AgAuIn2 (space group Amm2) by r²SCAN → density of electronic states g(E) within roughly 0.2 eV on either side of the Fermi level 0.291 states/eV per atom, Drude plasma energy ħω_p averaged over directions 7.513 eV, direction-averaged ρλ 11.27 10⁻¹⁶ Ω m²
Ta6RuCo (space group Pm-3) by optPBE-vdW → density of electronic states g(E) within roughly 0.2 eV on either side of the Fermi level 0.717 states/eV per atom
Sr2Mg2PdPtSi4 (space group C222), +2.25% biaxial strain in the (100) plane, other dimensions held by r²SCAN → density of electronic states g(E) within roughly 0.2 eV on either side of the Fermi level 0.317 states/eV per atom, E_strained − E_unstrained 12.23 meV/atom, ⟨σ∥⟩ (tension positive) 4.231 GPa
Mo2C (space group P-31m) by LAK → density of electronic states g(E) within roughly 0.2 eV on either side of the Fermi level 0.641 states/eV per atom
Y2ZrScP2 (space group Immm), ε_biax = +1.6% in the (001) plane by WC → density of electronic states g(E) within roughly 0.2 eV on either side of the Fermi level 1.169 states/eV per atom, E_strained − E_unstrained 6.732 meV/atom, ⟨σ∥⟩ (tension positive) 2.797 GPa
Hf2TiVN (space group P4/mmm) by MS-PBEl → density of electronic states g(E) within roughly 0.2 eV on either side of the Fermi level 0.796 states/eV per atom
NbW2MoB4 (space group Amm2) by LDA → density of electronic states g(E) within roughly 0.2 eV on either side of the Fermi level 0.345 states/eV per atom
CrNi3 (space group Pm-3m), constrained to the CrIr3 lattice by r²SCAN (remark: doubtful: the cells may be in different spin or electronic states, so their differences needn't come from the stated change) → density of electronic states g(E) within roughly 0.2 eV on either side of the Fermi level 1.333 states/eV per atom, mean Fermi speed 2.344 10⁵ m/s, degree of spin polarisation around EF 17.32 %, maximum atom-resolved spin moment 3.268 μB
HfRuCoGa (space group F-43m) by PBEsol → density of electronic states g(E) within roughly 0.2 eV on either side of the Fermi level 0.128 states/eV per atom, Voigt–Reuss–Hill shear modulus 99.76 GPa, VRH-averaged elastic modulus E 258.3 GPa, elastic constant C11 337.9 GPa, elastic constant C12 145.5 GPa, elastic constant C44 102.2 GPa
MnFeAl2 (space group P4/mmm), ε_biax = +2% in the (100) plane by r2SCAN+SOC → density of electronic states g(E) within roughly 0.2 eV on either side of the Fermi level 0.621 states/eV per atom, maximum atom-resolved spin moment 2.808 μB, maximum absolute site-resolved orbital moment m_orb 0.022 μB
Ta3Cu (space group Cmmm) by PBEsol → density of electronic states g(E) within roughly 0.2 eV on either side of the Fermi level 0.832 states/eV per atom, mean Fermi speed 4.232 10⁵ m/s, Voigt–Reuss–Hill shear modulus 62.70 GPa, VRH-averaged elastic modulus E 170.1 GPa, Poisson's ratio νH in the Hill approximation 0.356, vL (polycrystal) 4.253 km s⁻¹
YLaInSn (space group F-43m) by r²SCAN → density of electronic states g(E) within roughly 0.2 eV on either side of the Fermi level 0.781 states/eV per atom, mean Fermi speed 4.293 10⁵ m/s, Drude plasma energy ħω_p averaged over directions 4.305 eV, direction-averaged ρλ 18.00 10⁻¹⁶ Ω m²
TiPt2S2Se4 (space group P3m1) by mBEEF → density of electronic states g(E) within roughly 0.2 eV on either side of the Fermi level 0.201 states/eV per atom
HfZrGe2As2 (space group P4mm) by PBEsol → density of electronic states g(E) within roughly 0.2 eV on either side of the Fermi level 0.342 states/eV per atom, Voigt–Reuss–Hill shear modulus 77.86 GPa, VRH-averaged elastic modulus E 193.0 GPa, elastic constant C11 232.9 GPa, elastic constant C12 72.12 GPa, elastic constant C13 65.54 GPa
Pd4S (space group P-421c) by mBEEF → density of electronic states g(E) within roughly 0.2 eV on either side of the Fermi level 0.507 states/eV per atom
Nb6V (space group C2/m) by r2SCAN+rVV10 → density of electronic states g(E) within roughly 0.2 eV on either side of the Fermi level 1.490 states/eV per atom
Zr2SSe2Te (space group P3m1) by vdW-DF-cx → density of electronic states g(E) within roughly 0.2 eV on either side of the Fermi level 0.213 states/eV per atom
YTi2InC (space group P4/mmm), on the lattice of ScTi2InC by HISS+SOC → density of electronic states g(E) within roughly 0.2 eV on either side of the Fermi level 0.469 states/eV per atom
TiMoGe2 (space group Imm2) by PBEsol → density of electronic states g(E) within roughly 0.2 eV on either side of the Fermi level 0.692 states/eV per atom, mean Fermi speed 3.910 10⁵ m/s, Voigt–Reuss–Hill shear modulus 58.04 GPa, VRH-averaged elastic modulus E 155.9 GPa, Drude plasma energy ħω_p averaged over directions 4.866 eV, direction-averaged ρλ 10.56 10⁻¹⁶ Ω m²
TiWSi4 (space group F222) by LDA → density of electronic states g(E) within roughly 0.2 eV on either side of the Fermi level 0.330 states/eV per atom
Ga4Sn (space group C2/m) by WC → density of electronic states g(E) within roughly 0.2 eV on either side of the Fermi level 0.353 states/eV per atom, Drude plasma energy ħω_p averaged over directions 7.679 eV, direction-averaged ρλ 10.13 10⁻¹⁶ Ω m²
Nb3Au2 (space group I4/mmm), (001) biaxial strain, ε∥ = +2.4%, ε⊥ = 0 by LDA → density of electronic states g(E) within roughly 0.2 eV on either side of the Fermi level 0.683 states/eV per atom, E_strained − E_unstrained 26.08 meV/atom, ⟨σ∥⟩ (tension positive) 9.785 GPa
In2As (space group P63/mmc) by r²SCAN (remark: doubtful) → density of electronic states g(E) within roughly 0.2 eV on either side of the Fermi level 0.327 states/eV per atom
Ta2NbC2 (space group C2/c) by PBEsol → density of electronic states g(E) within roughly 0.2 eV on either side of the Fermi level 0.364 states/eV per atom, Voigt–Reuss–Hill shear modulus 148.8 GPa, VRH-averaged elastic modulus E 374.5 GPa, Poisson's ratio νH in the Hill approximation 0.258, vL (polycrystal) 6.047 km s⁻¹, transverse wave speed cT in a polycrystalline solid 3.452 km s⁻¹
MnCo2Ge (space group Fm-3m) by LDA → density of electronic states g(E) within roughly 0.2 eV on either side of the Fermi level 0.346 states/eV per atom, mean Fermi speed 4.738 10⁵ m/s, degree of spin polarisation around EF 84.72 %, maximum atom-resolved spin moment 2.878 μB; vs experiment: ordered moment = 3.61 μB (for Mn, spin moment, neutron scattering)
Cu2Tl2STe3 (space group C2) by vdW-DF-cx → density of electronic states g(E) within roughly 0.2 eV on either side of the Fermi level 0.133 states/eV per atom
Ru3Al2Si (space group P4/mmm), constrained to the Co3Al2Si lattice by LDA → density of electronic states g(E) within roughly 0.2 eV on either side of the Fermi level 0.474 states/eV per atom
CeFeGe3 (space group I4mm), uniaxial strain ε = -1% along [001] by rSCAN (remark: doubtful: the average over energy may be far from the value at the Fermi level itself, and can even change the other way) → density of electronic states g(E) within roughly 0.2 eV on either side of the Fermi level 0.909 states/eV per atom
Zn3PdAg (space group C2/c), at 2.5 GPa by r2SCAN+D3(BJ)+SOC → density of electronic states g(E) within roughly 0.2 eV on either side of the Fermi level 0.263 states/eV per atom
ScMo5 (space group P4/mmm) by r2SCAN-L → density of electronic states g(E) within roughly 0.2 eV on either side of the Fermi level 0.795 states/eV per atom
YRuGa (space group P-62m), constrained to the ScRuGa lattice by r2SCAN+SOC → density of electronic states g(E) within roughly 0.2 eV on either side of the Fermi level 0.595 states/eV per atom
RbCO3 (space group R-3c) by r²SCAN (remark: doubtful: the average over energy may be far from the value at the Fermi level itself, and can even change the other way) → density of electronic states g(E) within roughly 0.2 eV on either side of the Fermi level 1.104 states/eV per atom